DFT results

Mo (molybdenum) in Im-3m, cleavage fracture on a (100) plane decorated with Sn_Mo substitutional defects, 1 Sn per 4 primitive in-plane unit cells (planar density 2.52 × 10¹⁴ cm⁻²), electrically neutral cell, fracture plane between layers initially 1.58 Å apart | r2SCAN+rVV10 on r2SCAN geometries (remark: not checked against measurements; r2SCAN probably overstates the clean faces' magnetism) | rigid ΔW_sep per Sn atom (doped minus pure crystal) -2.83 eV | ideal cleavage strength (rigid separation, estimated at the opening where the r2SCAN stress peaks) 38.9 GPa | relative change in peak traction compared with the pure crystal, estimated at the r2SCAN peak opening -12.8 %